Simulation summary

Crystal; Space group; Functional; net magnetic moment μ [μB per atom]
Ti2NbBi; Ama2; r2SCAN meta-GGA; 0.42
OsRbOF4; No. 83; r2SCAN meta-GGA; 0.00